[r2SCAN] niobium diarsenide (C2/m, No. 12): electric field gradient Vzz at Nb = -5.87 ×10²¹ V/m², Nb-site field-gradient asymmetry parameter = 0.32, size of the Nb NMR quadrupolar coupling CQ = 45.5 MHz, highest nuclear quadrupole resonance frequency of niobium = 7.51 MHz
[r²SCAN+U] Rb2PuO4 (I4/mmm, No. 139): electric field gradient Vzz at Rb = -1.34 ×10²¹ V/m², Rb-site field-gradient asymmetry parameter = 0.03, size of the Rb NMR quadrupolar coupling CQ = 4.32 MHz, highest nuclear quadrupole resonance frequency of rubidium = 2.16 MHz
[r2SCAN] ScZrIn2 (Pmmm, No. 47): electric field gradient Vzz at Sc = -1.65 ×10²¹ V/m², Sc-site field-gradient asymmetry parameter = 0.59, size of the Sc NMR quadrupolar coupling CQ = 8.79 MHz, highest nuclear quadrupole resonance frequency of scandium = 1.81 MHz, electric field gradient Vzz at Zr = -5.10 ×10²¹ V/m², Zr-site field-gradient asymmetry parameter = 0.70
[r2SCAN] YAu2Sb (R3m, No. 160): electric field gradient Vzz at Y = -0.96 ×10²¹ V/m², Y-site field-gradient asymmetry parameter = 0.00, electric field gradient Vzz at Sb = -22.8 ×10²¹ V/m², Sb-site field-gradient asymmetry parameter = 0.00, size of the Sb NMR quadrupolar coupling CQ = 300 MHz, highest nuclear quadrupole resonance frequency of antimony = 89.9 MHz
[r2SCAN] CeZnPN (R-3m, No. 166): electric field gradient Vzz at Zn = 3.19 ×10²¹ V/m², Zn-site field-gradient asymmetry parameter = 0.00, size of the Zn NMR quadrupolar coupling CQ = 9.41 MHz, highest nuclear quadrupole resonance frequency of zinc = 2.82 MHz, electric field gradient Vzz at P = 0.32 ×10²¹ V/m², P-site field-gradient asymmetry parameter = 0.00
[r²SCAN+U] chromium(III) metaphosphate (P-6c2, No. 188): electric field gradient Vzz at Cr = 0.083 ×10²¹ V/m², Cr-site field-gradient asymmetry parameter = 0.03, size of the Cr NMR quadrupolar coupling CQ = 0.301 MHz, highest nuclear quadrupole resonance frequency of chromium = 0.150 MHz, electric field gradient Vzz at P = 6.76 ×10²¹ V/m², P-site field-gradient asymmetry parameter = 0.91
[r²SCAN+rVV10] CsHfPS5 (P-1, No. 2): electric field gradient Vzz at Cs = -2.28 ×10²¹ V/m², Cs-site field-gradient asymmetry parameter = 0.37, size of the Cs NMR quadrupolar coupling CQ = 0.190 MHz, highest nuclear quadrupole resonance frequency of cesium = 0.040 MHz, electric field gradient Vzz at Hf = 7.77 ×10²¹ V/m², Hf-site field-gradient asymmetry parameter = 0.73
[r2SCAN] NiSi3 (P21/m, No. 11): electric field gradient Vzz at Ni = 0.56 ×10²¹ V/m², Ni-site field-gradient asymmetry parameter = 0.62, size of the Ni NMR quadrupolar coupling CQ = 2.18 MHz, highest nuclear quadrupole resonance frequency of nickel = 1.16 MHz